Calculated properties

r2SCAN+D3(BJ)-ATM gives Mg2Y2Cu2As3P (Cm) an alloy formation enthalpy from the P3m1 parent compounds MgYCuP$_{2}$ and MgYCuAs$_{2}$ of 9.281 meV per atom.